Calculated properties

formula, system, method, remark, "Cl projectile depth at deepest penetration (from the topmost host atom, positive downward) [Å]", projectile–S distance of closest approach [Å], projectile–W distance of closest approach [Å], maximum recoil energy of any S target atom [eV], maximum recoil energy of any W target atom [eV]
monolayer of WS2, "one impact of a neutral 5 eV Cl atom, incident along the normal, on a line that passes 0.49 Å from S at the top and 1.42 Å from W 1.6 Å below the top, slab at 0 K", r²SCAN molecular dynamics, "one trajectory, not a mean", -1.33, 1.72, 3.19, 2.16, 0.65